## BaMgS2 (space group Pmmn, No. 59), for T = 300 K
r²SCAN+rVV10 results
frequency below which heat is carried (50%): 46 cm-1
frequency below which heat is carried (90%): 235 cm-1